DFT results

gaseous MoCl3(NEtMe)⁻, quartet, anion of: trichloro(ethylmethylamido)molybdenum; ωB97X-D3(BJ); Hirshfeld partial charge on molybdenum: 0.46 e; minimum Hirshfeld charge on a single Cl atom: -0.39 e; most positive Hirshfeld charge on a single Cl atom: -0.38 e; Hirshfeld charge on the NEtMe ligand: -0.29 e; Hirshfeld spin density on Mo: 2.53; lowest Hirshfeld spin population among the chlorine atoms: 0.11
gaseous MoO2(NH2)2⁻, doublet, anion of: diamidodioxomolybdenum; ωB97X-D3(BJ); Hirshfeld partial charge on molybdenum: 0.67 e; Hirshfeld charge on each O atom: -0.53 e; partial charge carried by each NH₂ moiety in the Hirshfeld scheme: -0.31 e; Hirshfeld spin density on Mo: 0.81; Hirshfeld spin density on each oxygen atom: 0.04; spin population on each amido ligand from Hirshfeld analysis: 0.06
gaseous MoCp2(NH2)⁻, singlet, anion of: amidobis(cyclopentadienyl)molybdenum; ωB97X-D3(BJ); Hirshfeld partial charge on molybdenum: 0.38 e; least positive Hirshfeld charge on one cyclopentadienyl ligand: -0.53 e; most positive Hirshfeld charge on one cyclopentadienyl ligand: -0.51 e; q_Hirshfeld(NH2 ligand): -0.35 e
gaseous MoCl4(NH2)⁻, triplet, anion of: amidotetrachloromolybdenum; ωB97X-D3(BJ); Hirshfeld partial charge on molybdenum: 0.53 e; minimum Hirshfeld charge on a single Cl atom: -0.40 e; most positive Hirshfeld charge on a single Cl atom: -0.30 e; q_Hirshfeld(NH2 ligand): -0.12 e; Hirshfeld spin density on Mo: 1.67; lowest Hirshfeld spin population among the chlorine atoms: 0.06
gaseous MoO2(Me-amd)2⁻, doublet, rearranged, anion of: bis(N,N'-dimethylacetamidinato)dioxomolybdenum; ωB97X-D3(BJ); Hirshfeld partial charge on molybdenum: 0.77 e; minimum Hirshfeld charge on a single O atom: -0.49 e; most positive Hirshfeld charge on a single O atom: -0.48 e; Hirshfeld spin density on Mo: 0.71; lowest Hirshfeld spin population among the oxygen atoms: 0.01; highest Hirshfeld spin population among the oxygen atoms: 0.14
gaseous MoCl3(OtBu)⁻, quartet, anion of: (tert-butoxo)trichloromolybdenum; ωB97X-D3(BJ); Hirshfeld partial charge on molybdenum: 0.50 e; minimum Hirshfeld charge on a single Cl atom: -0.43 e; most positive Hirshfeld charge on a single Cl atom: -0.35 e; Hirshfeld charge of the tert-butoxy group: -0.34 e; Hirshfeld spin density on Mo: 2.49; lowest Hirshfeld spin population among the chlorine atoms: 0.11
gaseous MoCpH(CO)2⁺, doublet, cation of: dicarbonyl(cyclopentadienyl)hydridomolybdenum; ωB97X-D3(BJ); Hirshfeld partial charge on molybdenum: 0.55 e; net Hirshfeld charge on the C₅H₅ ligand: 0.31 e; q_Hirshfeld(terminal H on central Mo): -0.02 e; net Hirshfeld charge of each carbonyl (CO) ligand: 0.08 e; Hirshfeld spin density on Mo: 0.83; Hirshfeld ρ_spin(Cp): 0.06
gaseous MoCl(CO), name: carbonylchloromolybdenum; ωB97X-D3(BJ); Hirshfeld partial charge on molybdenum: 0.36 e; Hirshfeld partial charge on chlorine: -0.33 e; CO ligand charge (Hirshfeld): -0.04 e; Hirshfeld spin density on Mo: 4.38; Hirshfeld spin density on Cl: 0.14; spin population (Hirshfeld) of coordinated CO: 0.49